Simulation summary

Q: What does Stillinger-Weber (force field) give for Zn2TeSe [P-4m2]?
A: The E_mix (ref. ZnSe and ZnTe, both F-43m) is 16.90 meV atom⁻¹.